| crystal | symmetry | method | result |
|---|---|---|---|
| FeGeOTe | P212121 | DFT (r2SCAN) | electron mass parallel to the c-axis 0.12 m₀; m_e* along b 0.24 m₀; electron effective mass m_e* along the a direction 0.70 m₀ |
| Na6CaO4 | P63mc | DFT (r2SCAN) | ab-plane effective electron mass 0.42 m₀; electron mass parallel to the c-axis 0.44 m₀ |
| Li2(O2)Br2 | C2/m | r2SCAN+rVV10 | electron effective mass m_e* along the a direction 6.3 m₀; m_e* along b 18 m₀ |
| Tl2MnPa2S6 | C2/m | r2SCAN+rVV10 | m_e* along b 2.8 m₀; m_e* at 17° from the (100) plane normal 3.3 m₀; electron effective mass at 17° from the c axis 6.4 m₀ |
| NaCe5Te8 | I-4 | r2SCAN+rVV10 | ab-plane effective electron mass 36 m₀; electron mass parallel to the c-axis 48 m₀ |
| HgVF6 | R-3 | DFT (r2SCAN) | ab-plane effective electron mass 4.6 m₀; electron mass parallel to the c-axis 5.4 m₀ |
| LiN3O4·2H2O | C2/c | r2SCAN+rVV10 | m_e* at 3° from the (100) plane normal 8.7 m₀; electron effective mass at 3° from the c axis 48 m₀ |
| Ba4OF6 | P63mc | DFT (r2SCAN) | ab-plane effective electron mass 0.88 m₀; electron mass parallel to the c-axis 0.65 m₀ |
| Bi6GaNb3O18 | P1 | DFT (r2SCAN) | electron effective mass m* along a direction tilted 2° from the reciprocal axis b* 0.56 m₀; m_e* at 2° from a 0.83 m₀ |
| K4Ba2GeP4 | Cc | r2SCAN+rVV10 | m_e* at 5° from the (100) plane normal 0.26 m₀; m_e* along b 0.28 m₀; electron effective mass at 5° from the c axis 0.50 m₀ |
| Y2Te3 | Fddd | r2SCAN+rVV10 | electron effective mass m_e* along the a direction 0.34 m₀; electron mass parallel to the c-axis 0.35 m₀; m_e* along b 0.35 m₀ |
| K2Fe3(P2O7)2·2H2O | P21/c | r2SCAN+U | m_e* along b 38 m₀ |